Simulation summary

crystal & symmetry & functional & result \\
\hline
Ba3Sc2O5S & P4/mmm & r²SCAN & electron mass (in the ab plane) 0.87 m_e; electron mass (along c) 0.43 m_e \\
Cu2MnGeS4 & I-42m & r²SCAN & electron mass (in the ab plane) 0.46 m_e; electron mass (along c) 0.62 m_e \\
BaPdO(AsO4) & C2/c & r²SCAN & electron mass (along c) 0.18 m_e; electron mass (along b) 31 m_e; electron mass (normal to the bc plane) 49 m_e \\
LaCuTeSe & P21/c & r²SCAN+rVV10 & electron mass (at 19° from the normal to the ab plane) 0.22 m_e; electron mass (along b) 0.46 m_e; electron mass (at 19° from a) 1.8 m_e \\
Mn3PS8 & R-3m & r²SCAN+rVV10 & electron mass (in the ab plane) 0.62 m_e; electron mass (along c) 33 m_e \\
CuCrF5 & C2/c & r²SCAN+U & electron mass (normal to the bc plane) 1.8 m_e; electron mass (along c) 3.8 m_e; electron mass (along b) 4.1 m_e \\
C6H18Cl4P2Re & P21/c & r²SCAN+rVV10 & electron mass (along b) 21 m_e; electron mass (at 22° from [101]) 22 m_e \\
KNaCoBr4 & P2_1/m & r²SCAN+U+rVV10 & electron mass (at 3° from c) 15 m_e \\
MgGa2Te2Se2 & P1 & r²SCAN+rVV10 & electron mass (at 5° from [01−1]) 0.21 m_e; electron mass (at 17° from a) 0.24 m_e; electron mass (at 14° from [111]) 0.37 m_e \\
La2TiP2N6 & R-3m & r²SCAN & electron mass (in the ab plane) 0.94 m_e; electron mass (along c) 2.9 m_e \\
SrCu2F8 & I422 & r²SCAN & electron mass (in the ab plane) 12 m_e; electron mass (along c) 3.9 m_e \\
MgZn4(Se2O4)(Se2O5)2(SeO3)2 & P1 & r²SCAN & electron mass (at 19° from the normal to the bc plane) 1.2 m_e; electron mass (at 16° from [1−1−1]) 4.4 m_e; electron mass (at 16° from b) 23 m_e \\